First-principles data

(010)-oriented Pt₅Cu₇ surface (space group C2/m, monoclinic), d_slab = 12.1 Å by r2SCAN -> surface energy 1.8 J/m²